(111)-oriented germanium in which every top surface atom carries one H atom, etch step (*Ge)3GeF + HF(g) + HF(g) → (*Ge)2GeF2 + *GeH + HF(g) (HF breaking the Ge-Ge back bond, with a second HF as the proton's relay), periodic slab with a lateral area of 1.25 nm² by HSE06-D3(BJ)//r2SCAN+rVV10 with a ωB97M-V cluster correction (remark: r2SCAN+rVV10 missed its lab check on barriers) => activation barrier (from the adsorbed state) 2.46 eV, transition-state energy (relative to the separated reactants) 1.62 eV, reverse barrier (from the adsorbed products) 1.65 eV
fluorinated α-phase Al₂O₃(0001) with 15.3 F per square nanometre, ligand transfer F* + AlCl(CH3)2 → CH3* + AlFCl(CH3), which hands CH3 to a top Al atom (originally bonded to 3 O and 3 F), lateral cell area of 1.37 nm² by RPBE//r2SCAN+rVV10 (remark: r2SCAN+rVV10 missed its lab check on barriers; a surface atom is also pulled from its site) => activation barrier (from the adsorbed state) 1.81 eV, transition-state energy (relative to the separated reactants) 2.02 eV, reverse barrier (from the adsorbed products) 1.26 eV
amorphous MgSiO3, reaction Si-O + H2O → Si-OH + H-O of one molecule with one Si-O bond, at one 1.55 Å bond picked for a low transition state, with the attacked Si bonded to 4 O, and the leaving O to 1 Si and 1 Mg at an angle of 151° to the bond by rev-vdW-DF2 on r2SCAN+rVV10 geometries (remark: barely checked against measurements; a learned potential made the glass; other bonds change too; probably about 0.2 eV too low, to judge by coupled cluster on molecules; the search is unsure in glasses with a metal; includes the molecule's move from another atom, where it may react more easily; the attacked bond doesn't fully break) => activation barrier (from the molecule's lowest state beside the bond) 0.50 eV
Si₂N₂O glass, reaction Si-O + NH3 → Si-NH2 + H-O of one molecule with one Si-O bond, at a typical Si–O–Si linkage of 163°, breaking bond 1.61 Å, target Si bonded to 1 O and 3 N, leaving O to 2 Si by PBE0-D3(BJ) on r2SCAN+rVV10 geometries (remark: barely checked against measurements; a learned potential made the glass; other bonds change too; probably about 0.2 eV too low, to judge by coupled cluster on molecules; the highest of 2 saddles; includes the molecule's move from another atom, where it may react more easily; a higher saddle may lie on the way) => activation barrier (from the molecule's lowest state beside the bond) 3.70 eV